Computed values

1. FeBrCl in Pmn2$_{1}$: r2SCAN+U+rVV10 net spin moment 0.0 μB/atom